First-principles data

At the r²SCAN level, Nb2VFe3 in P63/mmc shows a product of resistivity and electron mean free path along the least favourable axis of 34.9 ×10⁻¹⁶ Ω m². According to r²SCAN, ordered Zr0.75Ti0.25Mn2 in #156 has a product of resistivity and electron mean free path along the least favourable axis of 41.1 ×10⁻¹⁶ Ω m². According to r²SCAN, RuZr6As2 in #189 has a product of resistivity and electron mean free path along the least favourable axis of 21.7 ×10⁻¹⁶ Ω m². According to r²SCAN, Pt8Pd2Co in #12 has a product of resistivity and electron mean free path along the least favourable axis of 10.2 ×10⁻¹⁶ Ω m² and a current spin polarization of -1 %. According to r²SCAN, Al2Ag6Mg in #15 has a product of resistivity and electron mean free path along the least favourable axis of 13.4 ×10⁻¹⁶ Ω m². According to r²SCAN, Ga3CuPd4Sr2 in #115 has a product of resistivity and electron mean free path along the least favourable axis of 25.8 ×10⁻¹⁶ Ω m². At the r²SCAN level, Cu2Pd6Fe3 in #12 shows a product of resistivity and electron mean free path along the least favourable axis of 16.3 ×10⁻¹⁶ Ω m² and a current spin polarization of 73 %. According to r2SCAN+rVV10, CrNiTe2 in #14 has a product of resistivity and electron mean free path along the least favourable axis of 185 ×10⁻¹⁶ Ω m². At the r²SCAN level, PdRhTi4 in #65 shows a product of resistivity and electron mean free path along the least favourable axis of 14.6 ×10⁻¹⁶ Ω m². At the r²SCAN level, tau-manganese aluminum in #123 shows a product of resistivity and electron mean free path along the least favourable axis of 22.2 ×10⁻¹⁶ Ω m². At the r²SCAN level, AgPtPdSc in #47 shows a product of resistivity and electron mean free path along the least favourable axis of 49.1 ×10⁻¹⁶ Ω m². According to r²SCAN, TiPd12Sn3 in P4/mmm has a product of resistivity and electron mean free path along the least favourable axis of 45.5 ×10⁻¹⁶ Ω m².